Computed values

crystal  case  theory  remark  result
amorphous InGaZnO4 (cooled at 270 K/ps)  O atom (neighbours Ga at 2.06 Å (which has 5 O), Zn at 2.12 Å (4 O), In at 2.22 Å (5 O), In at 2.41 Å (4 O), In at 2.55 Å (5 O); 5.05 Å from the defect) at an O vacancy holding one H (charge 0; as H on metal; the missing O was bonded to 1 In, 1 Ga and 1 Zn; nearest metals Zn at 1.4 Å, Ga at 2.0 Å, In at 3.0 Å, In at 3.2 Å and Ga at 3.3 Å)  HSE06 on r2SCAN geometries  a learned potential made the glass; it may ionize in a larger cell; this form is never the stable one in HSE06  net s spin on the atom (in its PAW sphere) 0.011 electrons; net p spin on the atom (in its PAW sphere) 0.084 electrons
amorphous In-Ga-Zn-O (In:Ga:Zn = 1:2:1)  In atom (neighbours O at 2.05, 2.07, 2.21 and 2.46 Å; nearest metal Ga at 3.00 Å; 3.46 Å from the defect) with the most spin in its sphere at an O vacancy holding one H (charge 0; as H on metal; the missing O was bonded to 1 In and 2 Ga; nearest metals Ga at 1.9 Å, Ga at 1.9 Å, Zn at 3.0 Å, Ga at 3.1 Å and Ga at 3.2 Å)  r2SCAN  a learned potential made the glass; this form is never the stable one in HSE06  net s spin on the atom (in its PAW sphere) 0.163 electrons; net p spin on the atom (in its PAW sphere) 0.082 electrons; net d spin on the atom (in its PAW sphere) -0.001 electrons
amorphous In-Ga-Zn-O (In:Ga:Zn = 1:1:4)  In atom (neighbours O at 2.06, 2.06, 2.07, 2.08 and 2.58 Å; nearest metal Zn at 3.00 Å; 3.68 Å from the defect) at an O vacancy holding two H (charge +1; as two H on metals; the missing O was bonded to 1 In and 3 Zn; nearest metals Zn at 1.8 Å, Zn at 1.9 Å, Zn at 2.1 Å, In at 2.6 Å and Ga at 3.2 Å)  HSE06 on r2SCAN geometries  a learned potential made the glass; this form is never the stable one in HSE06  net s spin on the atom (in its PAW sphere) -0.001 electrons; net p spin on the atom (in its PAW sphere) 0.000 electrons; net d spin on the atom (in its PAW sphere) 0.001 electrons
a-Ga-Zn-O (cation ratio Ga:Zn = 1:1)  Ga atom (neighbours O at 1.83, 1.86 and 1.92 Å; nearest metal Zn at 2.84 Å; 1.91 Å from the defect) with the most spin in its sphere at an O vacancy holding one H (charge 0; as H on metal; the missing O was bonded to 2 Ga and 1 Zn; nearest metals Zn at 1.8 Å, Ga at 1.9 Å, Ga at 2.1 Å, Zn at 3.4 Å and Ga at 3.5 Å)  HSE06 on r2SCAN geometries  a learned potential made the glass; this form is never the stable one in HSE06  net s spin on the atom (in its PAW sphere) 0.138 electrons; net p spin on the atom (in its PAW sphere) 0.128 electrons; net d spin on the atom (in its PAW sphere) 0.005 electrons
amorphous In-Ga-Zn-O (In:Ga:Zn = 3:2:1)  In atom (neighbours O at 2.03, 2.05, 2.17, 2.21, 2.31 and 2.47 Å; nearest metal In at 3.07 Å; 4.82 Å from the defect) at an O vacancy (charge +1; the missing O was bonded to 2 In, 1 Ga and 1 Zn; nearest metals Ga at 2.0 Å, Zn at 2.5 Å, In at 2.7 Å, In at 3.1 Å and In at 3.6 Å)  HSE06 on r2SCAN geometries  a learned potential made the glass; it may ionize in a larger cell; this form is never the stable one in HSE06  net s spin on the atom (in its PAW sphere) 0.006 electrons; net p spin on the atom (in its PAW sphere) 0.002 electrons; net d spin on the atom (in its PAW sphere) 0.000 electrons
amorphous In-Ga-Zn-O (In:Ga:Zn = 2:1:1)  In atom (neighbours O at 2.13, 2.16, 2.16, 2.19, 2.22 and 2.27 Å; nearest metal In at 3.08 Å; 3.82 Å from the defect) at an O vacancy (charge +1; the missing O was bonded to 2 In and 2 Zn; nearest metals Zn at 2.2 Å, In at 2.2 Å, In at 2.3 Å, Zn at 2.5 Å and Zn at 3.5 Å)  HSE06 on r2SCAN geometries  a learned potential made the glass; it may ionize in a larger cell; this form is never the stable one in HSE06  net s spin on the atom (in its PAW sphere) 0.004 electrons; net p spin on the atom (in its PAW sphere) 0.000 electrons; net d spin on the atom (in its PAW sphere) 0.000 electrons
amorphous In-Ga-Zn-O (In:Ga:Zn = 2:3:1)  Ga atom (neighbours O at 1.81, 1.81 and 1.84 Å; nearest metal In at 3.01 Å; 1.91 Å from the defect) with the most spin in its sphere at an O vacancy (charge +1; the missing O was bonded to 2 In and 2 Ga; nearest metals Ga at 1.9 Å, In at 2.0 Å, In at 2.6 Å, Ga at 2.7 Å and Zn at 3.0 Å)  LAK on r2SCAN geometries  a learned potential made the glass; this form is never the stable one in HSE06  net s spin on the atom (in its PAW sphere) 0.062 electrons; net p spin on the atom (in its PAW sphere) 0.087 electrons; net d spin on the atom (in its PAW sphere) 0.012 electrons
amorphous Ga2O3  O atom (neighbours Ga at 1.81 Å (which has 4 O), Ga at 1.96 Å (5 O), Ga at 2.01 Å (4 O); 2.83 Å from the defect) at an O vacancy holding two H (charge +1; as one H on metal and a hydroxyl; the missing O was bonded to 3 Ga; nearest metals Ga at 1.9 Å, Ga at 1.9 Å, Ga at 2.5 Å, Ga at 3.3 Å and Ga at 3.5 Å)  r2SCAN  a learned potential made the glass; this form is never the stable one in HSE06  net s spin on the atom (in its PAW sphere) 0.011 electrons; net p spin on the atom (in its PAW sphere) 0.068 electrons
a-Ga-Zn-O (cation ratio Ga:Zn = 1:2)  Zn atom (neighbours O at 1.96, 1.98, 1.99 and 2.02 Å; nearest metal Zn at 2.91 Å; 2.9 Å from the defect) at interstitial H (charge 0; as H on metal; nearest metals Zn at 1.6 Å, Zn at 1.7 Å, Ga at 2.6 Å, Zn at 2.7 Å and Zn at 2.9 Å)  HSE06 on r2SCAN geometries  a learned potential made the glass; the structure isn't a minimum in HSE06; this form is never the stable one in HSE06  net s spin on the atom (in its PAW sphere) -0.002 electrons; net p spin on the atom (in its PAW sphere) -0.003 electrons; net d spin on the atom (in its PAW sphere) 0.003 electrons